WBe12 (I4/mmm, No. 139), r2SCAN structure | r²SCAN+SOC + Boltzmann transport with a constant mean free path (remark: not checked against measurements) | three-axis-averaged transverse orbital Δρ/ρ(0) at Bℓ = 100 T nm (ℓ the mean free path): 2.5 % | three-axis-averaged transverse orbital Δρ/ρ(0) at Bℓ = 1000 T nm (ℓ the mean free path): 72 % | relative resistivity change from orbital motion in a longitudinal magnetic field, averaged over three axes at Bℓ = 100 T nm: 0.88 % | relative resistivity change from orbital motion in a longitudinal magnetic field, averaged over three axes at Bℓ = 1000 T nm: 16 %
atomic F adsorbed on amorphous Si2N2O with 1.7 NH2, 3.4 OH and 3.4 NH per nm², coverage 0.85 per nm² | r²SCAN+rVV10 (remark: one small patch, and a learned potential made the glass; the surface is metastable, as it has a lower form; a bond of the surface opens) | adsorption-induced deformation energy of the surface: 4.07 eV | adsorbate-surface interaction energy relative to the deformed fragments: -7.64 eV | nonlocal correlation contribution to the adsorption energy (dispersion): -0.07 eV | ΔZPE of adsorption: 0.07 eV | highest-frequency harmonic mode of the adsorbate: 874 cm⁻¹
amorphous form of InGaZnO4, In atom (neighbours O at 2.10, 2.11, 2.13 and 2.33 Å; H at 1.81 Å; nearest metal Ga at 2.91 Å; 1.81 Å from the defect) at interstitial H (charge -1; as H on metal; nearest metals In at 1.8 Å, In at 2.0 Å, Ga at 3.0 Å, Ga at 3.0 Å and In at 3.1 Å) | LAK ΔSCF on r²SCAN geometries (remark: not checked against measurements; a learned potential made the glass; usually not the lowest form at this charge; includes a lasting rearrangement of the glass; without the cell's charged background, about 0.2 eV higher per unit of positive charge) | In 3d binding energy relative to the average for indium in the defect-free film: 0.16 eV
the gas-phase dissociation SeO2F2⁻ → SeOF2⁻ + O | ωB97M-V//ωB97X-D3(BJ) (remark: not checked against measurements; unsure, as CCSD(T) disagrees) | E_diss at 0 K: 2.94 eV
OH-terminated amorphous SiO2 (4.1 OH nm⁻²), reaction [C6H4N3]* + MoCl5 → Cl* + [C6H4N3]MoCl4 at a full inhibitor layer of benzotriazole (bound by benzotriazole + OH* → C6H4N3* + H2O; 2.1 per nm²), 1.45 nm² cell | rev-vdW-DF2//r²SCAN+rVV10 (remark: not checked against measurements; from a constrained structure, not a true saddle; one patch of a glass that a learned potential made; the slab has a lower form) | transition-state energy relative to the separated reactants: 1.17 eV | Ea from the adsorbed state: 1.95 eV
Cu (copper) (Fm-3m, No. 225), B_i–S_Cu defect pair, 108-site supercell, 3.45 Å apart, sharing no host neighbours, B beside 6 Cu | r²SCAN | S off-site displacement: 0.31 angstrom
gaseous HfCl3(NHMe), name: trichloro(methylamido)hafnium | ωB97X-D3(BJ) | distance from central Hf to ligand Cl: 2.334 angstrom | hafnium–nitrogen distance: 1.983 angstrom | θ_min(Cl–Hf–Cl): 109 ° | θ_max(Cl–Hf–Cl): 113 ° | ∠Cl–Hf–N: 107 °
the reaction Mo(N(CH3)2)4(g) + 2 SiH(CH3)3(g) → Mo(s) + 2 Si(CH3)3(N(CH3)2)(g) + 2 HN(CH3)2(g) | optB88-vdW//rev-vdW-DF2 (remark: this method missed its lab check, putting depositions too far uphill) | ΔE_elec of reaction: -2.13 eV | ΔrG at 200 °C, pi = 1 bar for every gas: -2.70 eV | ΔrG at 300 °C, pi = 1 bar for every gas: -2.86 eV | ΔrG at 400 °C, pi = 1 bar for every gas: -3.01 eV
Si (elemental silicon) (Fd-3m, No. 227), Cu interstitial at the (111) coherent twin boundary, charge +1 | PBEsol on rescaled r²SCAN geometries (VASP) (remark: not checked against measurements) | minimum segregation energy over the fault sites (E_seg < 0 when bound): -0.029 eV
ScAl7N8 (Cm, No. 8), P_Al center, an ordered alloy, on the 2a site with 4 N neighbours at a mean 1.91 Å | r²SCAN with HSE06 band edges (remark: a charge may not be stable; a further charge may be stable) | lower end of the stable charge-state range: -4 e
initially bare α-MoO3(010) with 7.0 × 10¹⁴ O atoms/cm² each replaced by 2 F, 1.29 nm² cell | r²SCAN+rVV10 (remark: a rebuilt layer, which a real surface needn't reach; the slab may be too thin) | surface-modification-induced change in vacuum level relative to the electrostatic potential at the slab center: -1.80 eV
a free-standing (111) film of 8 cation layers cut from non-polar orthorhombic (Pbcn) ZrO2, indexed on a 5.0 × 5.6 × 5.2 Å cell, bare | r²SCAN+rVV10 (remark: the same calculation in HSE06 missed its lab check; the Pbcn crystal isn't quite a minimum; it may have no barrier to the lower form; only metastable; the k-mesh can miss a band edge) | ionisation energy I from bulk Ev (mean of top and bottom faces): 7.53 eV
La–Si co-doped polar o-phase ZrO2 (Pca2_1) with La on 12.5% and Si on 6.25% of cation sites, compensated by vacancies on 3.12% of O sites, stress-free, one quasi-random Zr26La4Si2O62 cell | r²SCAN+rVV10 (remark: the polar phase is strongly distorted) | O effective coordination number: 2.8 | average bond length of O: 2.077 angstrom
the aqueous oxidation of the Si-H bond of Si(SiH3)3-H (a cluster model of silicon) by H2O2 with NH3, 3 further explicit waters, etchant at 1 mol/L, its parts already together, multistep oxidation | ωB97M-V/C-PCM//B3LYP-D4 (remark: this method missed its lab check; probably too high, as this functional overestimates saddles with a long O-O bond) | effective activation Gibbs energy at 25 °C (maximum rise above the lowest preceding minimum, reactants included): 129.8 kJ mol⁻¹ | base-10 logarithm of the per-bond Eyring rate in s⁻¹ at 25 °C and a pre-associated etchant concentration of 1 mol L⁻¹: -9.9
the bcc Mo(110) / about 10 Å of melt-quenched W5Si3 / bcc Mo(110) junction, the lowest in energy of 3 small samples, listed from the bottom up, close-packed rows parallel | GGA-PBEsol (remark: the same calculation in r2SCAN missed its lab check; a learned potential made the glass; the film is partly ordered) | lowest unrelaxed work of separation among the cuts: 5.06 J m⁻² | W_sep (relaxed) at the weakest rigid cut: 4.18 J m⁻² | rigid work of separation between the lower Mo and the W5Si3: 5.81 J m⁻² | rigid work of adhesion of the W5Si3/top Mo interface: 5.71 J m⁻²
the reaction SiCl3OC(CH3)(CHC(CH3)(O))* → acac* + SiCl3* on Si-terminated MnP-type RhSi(011) (axes b < a < c), acac: acetylacetonate | rev-vdW-DF2 | O-Si bond length in the transition state (breaking bond): 1.75 angstrom | magnitude of the imaginary frequency at the transition state in the rigid-slab approximation: 115 cm⁻¹ | Q_ads^TS (Bader, net): -0.97 e | ZPE correction to the forward barrier: -0.09 eV
amorphous multicomponent oxide with In, Ga and Zn cations in a mole ratio of 2:1:3, In atom (bonded to 5 O at 2.05 to 2.35 Å) (the lower in coupling of 2 such), defect-free, quenched sample 2 | HSE06 on r²SCAN geometries (remark: such values missed their lab check, which had only other elements; a learned potential made the glass; the sign means little, as η is near 1) | ¹¹⁵In quadrupolar coupling constant C_Q: -319 MHz
perovskite-type SrHfO3, (001) film at -2% biaxial strain, space group P21/m, pseudocubic axes a ≤ b, single domain at 0 K and fixed strain | LDA (remark: not checked against measurements) | relative permittivity normal to the film between −1 and +1 MV/cm: 32.8 | induced out-of-plane polarisation at a field of 1 MV/cm: 2.82 μC/cm² | stored energy density U (E = 1 MV/cm, out of plane): 1.41 J/cm³
gaseous GeMe3(OiPr)⁺, doublet, cation of: isopropoxytrimethylgermane | ωB97X-D3(BJ) | zero-point energy: 5.657 eV
gaseous SiHMe2Cl, name: chlorodimethylsilane | r²SCAN-D4//ωB97X-D3(BJ) (remark: not checked against measurements; the ion is at best metastable) | vertical photodetachment energy of the anion: 1.83 eV
bond scission in a free Rh(CO)2(NO) molecule to form Rh(CO)(NO) and CO | PBE0-D3(BJ)//ωB97X-D3(BJ) (remark: not checked against measurements) | BDE(0 K): 1.24 eV
Si0.5Ge0.5(100), with OH on each dimer's Si and H on its Ge, on alternate sides of the row, surface O atom (bonded to Si, and to Hf of the adsorbate; level with the adsorbate-free surface's top heavy atom) beside the adsorbed product of the step O-H* + HfCl4 → O-HfCl3* + HCl, coverage 0.82 per nm² | PBEsol ΔSCF on r²SCAN+rVV10 geometries (remark: its lab check passed, but had no case like this; one random arrangement of the alloy; the product may have lower forms) | BE(O 1s) relative to E_vac of the surface prior to adsorption (single-line experimental calibration): 536.18 eV
Al–Ti co-doped polar o-phase HfO2 (Pca2_1) with Al on 12.5% and Ti on 6.25% of cation sites, compensated by vacancies on 3.12% of O sites, stress-free, one quasi-random Hf26Al4Ti2O62 cell, uniform polarization reversal with oxygen crossing the cation planes, through Pbcm | r²SCAN+rVV10 (remark: the polar phase is strongly distorted) | cell volume per cation at the saddle point: 31.59 Å³ | calculated energy gap (at the transition state): 3.22 eV
fcc Ir(111) / δ-Ni2Si(010) junction, listed from the bottom up, matched at 11:2 surface cells, strained by up to 2%, each crystal's close-packed rows turned from the last one's by 1° | PBEsol+SOC + Landauer transport (remark: the same calculation in r2SCAN missed its lab check on sharp joins of pure metals; an idealized interface) | resistance-area product: 1.16 fΩ m² | ⟨R⟩ for electrons impinging from the bottom Ir lead: 75.1 % | mean R for electrons entering the interface from the upper Ni2Si: 31.1 % | Landauer conductance per unit area: 0.4563 ×10¹⁵ S/m²
N at the Ru(0001)/Ta-terminated WC-type TaN(0001) coincidence interface, most stable interstitial site, one solute atom per 1.01 nm², matched at 16:13 surface cells, rotated by 13.9°, TaN strained by 2.2% and 2.2% | r²SCAN (remark: not checked against measurements; an idealized interface, with no sites tried inside the TaN) | energy change on moving the solute from an interstitial site in bulk Ru to the segregation site: -3.16 eV
polar orthorhombic (Pca21) HfO2 with Ga on 18.8% of the cation sites and compensating vacancies on 4.69% of the O sites, stress-free, one quasi-random Hf26Ga6O61 cell, uniform polarization reversal with oxygen crossing the cation planes, through Pbcm | r²SCAN (remark: not checked against measurements) | ferroelectric switching barrier: 186.0 meV per formula unit | energy offset of the reversed-polarization state from the starting state, without dopant migration: 4.3 meV per formula unit | switched charge density along c divided by two (Ps): 84.8 μC/cm²
*CH3CCH → *CH2CCH + *H on CoSi2(111) (Si-terminated) | optB88-vdW//rev-vdW-DF2 (remark: not checked against measurements) | energy of reaction with all species adsorbed separately: 0.66 eV
regular Si-Si bond with added F near the interface of nitrided SiO2 on Si(001), 1.2 Å into the Si from interface 1 | HSE06 (remark: one site in one model; the defect moves or rebonds away from this site; not checked against measurements) | Eb(F) at constant q = 0 (vs. free F atom, Eb > 0 means bound): 3.78 eV
free-standing (010) slab of monoclinic (P21/c) Hf0.5Zr0.5O2 with 4 cation layers, Hf and Zr in alternate planes, bare | one-shot HSE06 on r²SCAN+rVV10 orbitals and geometries (remark: not checked against measurements; the film left that phase as it relaxed, and what it became depends on the search) | surface excess energy per unit area relative to the parent crystal, averaged over both sides: 1.148 J m⁻² | energy measured from that of the bulk P21/c monoclinic structure: 475.7 meV per cation
TiN(111) with a full monolayer of O at the next-layer N lattice sites and 1/3 ML H bonded to O, reaction O-H* + MoCl5 → O-MoCl4* + HCl at a full inhibitor layer of trimethoxy(propyl)silane (bound by Si(nPr)(OMe)3 + H* → SiC5H13O2* + CH4O; 1.8 per nm²), 1.62 nm² cell | rev-vdW-DF2//r²SCAN+rVV10 (remark: not checked against measurements; from a constrained structure, not a true saddle) | transition-state energy relative to the separated reactants: -0.49 eV | ΔETS, inhibited minus uninhibited surface, each at its best site: 0.27 eV
reaction of the silicon oxynitride model cluster Si(NH2)3-OSiH3 with aqueous OH⁻ to break the Si–O bond, 3 further explicit waters, etchant at 1 mol/L, associative path | r²SCAN-D4/SMD//B3LYP-D4 (remark: this method missed its lab check) | effective activation Gibbs energy at 25 °C (maximum rise above the lowest preceding minimum, reactants included): 60.2 kJ mol⁻¹ | log10 of the Eyring rate constant per bond (s⁻¹) at 25 °C and 1 M etchant: 2.3
CH3CHCHCH2 adsorbate on Ir(111) | rev-vdW-DF2 (remark: this method missed its lab check) | formation energy referenced to gas-phase CH4 and H2: 2.06 eV